DFT results

Formula  Space group  Theory  Result
GaAl2In3Sb6  #12  PET-OMat-S (machine-learned potential)  Hill-averaged shear modulus GH 10.57 GPa; isotropic Young's modulus in the Voigt–Reuss–Hill (VRH) scheme 29.58 GPa; Poisson's ratio (Voigt–Reuss–Hill average) 0.400; polycrystalline P-wave velocity 3.181 km/s; transverse sound velocity vt of the polycrystalline aggregate 1.301 km/s; Debye temperature from elastic constants 146.9 K
Al3GaAs3Sb  #38  MACE-MPA-0 (machine-learned potential)  Hill-averaged shear modulus GH 29.47 GPa; isotropic Young's modulus in the Voigt–Reuss–Hill (VRH) scheme 76.95 GPa; Poisson's ratio (Voigt–Reuss–Hill average) 0.305; estimated Vickers hardness (empirical correlation) 4.450 GPa; polycrystalline P-wave velocity 5.043 km/s; transverse sound velocity vt of the polycrystalline aggregate 2.669 km/s
NbTiSi2As2  #99  PET-OMat-S (machine-learned potential)  Hill-averaged shear modulus GH 87.97 GPa; isotropic Young's modulus in the Voigt–Reuss–Hill (VRH) scheme 217.1 GPa; elastic stiffness constant C11 235.8 GPa; elastic stiffness constant C12 87.03 GPa; elastic stiffness constant C13 78.71 GPa; elastic stiffness constant C33 263.6 GPa
Nb3Ag2  I4/mmm  MACE-MPA-0 (machine-learned potential)  Hill-averaged shear modulus GH 45.38 GPa; isotropic Young's modulus in the Voigt–Reuss–Hill (VRH) scheme 121.6 GPa; elastic stiffness constant C11 184.2 GPa; elastic stiffness constant C12 125.7 GPa; elastic stiffness constant C13 100.4 GPa; elastic stiffness constant C33 143.0 GPa